Simulation summary

A surface Ti atom (bonded to 5 N, and to N of the adsorbate; 0.1 Å below the adsorbate-free surface's top heavy atom) beside intact adsorbed imidazole on bare TiN(100) (coverage 0.86 per nm²) was studied in r2SCAN ΔSCF on r2SCAN+rVV10 geometries (remark: its lab check passed, but had no case like this; the hole is probably overscreened in this small cell), where its Ti 2p3/2 chemical shift referenced to the substrate's own Ti 2p3/2 line equals 0.16 eV and its final-state (screening) contribution to the Ti 2p3/2 binding energy shift from the substrate line equals -0.09 eV.
A surface Ti atom (bonded to 8 Si, and to F of the adsorbate; level with the adsorbate-free surface's top heavy atom; one of 3 alike) beside intact adsorbed hexafluorobutadiene on bare C54-TiSi2(001) (coverage 0.64 per nm²) was studied in r2SCAN ΔSCF on r2SCAN+rVV10 geometries (remark: its lab check passed, but had no case like this; the thin slab distorts; the surface is metastable, as it has a lower form; at best metastable, as a reacted form is lower), where its Ti 2p3/2 chemical shift referenced to the substrate's own Ti 2p3/2 line equals 0.55 eV, its Ti 2p3/2 core-level shift excluding final-state screening, relative to the same line of the substrate equals 0.89 eV and its final-state (screening) contribution to the Ti 2p3/2 binding energy shift from the substrate line equals -0.34 eV.